Simulation summary

r2SCAN meta-GGA predicts that InGa3N4 [P-43m] has a ρ of 6.39 g/cm3, an E_compound − E_competing phases of 55 meV atom⁻¹ and an atomisation energy per atom of 4.22 eV per atom.
G₀W₀@r²SCAN predicts that Pd5Te [C2/m] (start: r²SCAN) has a G0W0 electron lifetime at 2 eV of 7.7 fs, an electron λ_inel (2 eV, G₀W₀) of 5.4 nm, a G0W0 hole lifetime at 2 eV of 2.4 fs, a hole IMFP at 2 eV (G0W0) of 0.4 nm and an electron λ_inel (5 eV, G₀W₀) of 1.5 nm.
OFR2 predicts that Co2MnGe [Fm-3m] has a maximum magnetic moment on an individual atom of 2.97 μ_B, a saturation magnetic polarisation J_s of 1.29 T, a magnitude of the spin polarization at the Fermi level of 100 % and an energy of the lowest non-ferromagnetic order relative to the ferromagnetic state of 168 meV per magnetic atom. As measured, Co2MnGe (Fm-3m) has an ordered moment of 3.6 μB (L21, for Mn) and a saturation magnetisation of 1.259 T (L21).
G₀W₀@r²SCAN gives TaCo5 [Cmmm] a G0W0 electron lifetime at 2 eV of 3.9 fs, an electron λ_inel (2 eV, G₀W₀) of 1.0 nm, an electron λ_inel (5 eV, G₀W₀) of 1.0 nm, a G0W0 hole lifetime at 2 eV of 4.3 fs and a hole IMFP at 2 eV (G0W0) of 0.8 nm.
HSE06 hybrid DFT gives Ho6WO12 [R-3] a ΔH_f of -3.48 eV per atom.
r2SCAN meta-GGA predicts that Y2SiSe [Cmcm] has a ρ_ph(300 K) along the best-conducting direction (r2SCAN, SOC-corrected where applicable) of 27.31 micro-ohm cm.
DD-RSH-CAM with spin-orbit coupling predicts that HgZn3Te4 [I-42m] has a calculated band gap E_g of 1.71 eV.
anisotropic Eliashberg theory in PBEsol gives Nb4SiC3 [P6_3/mmc] an anisotropic Eliashberg T_c of 7.2 K.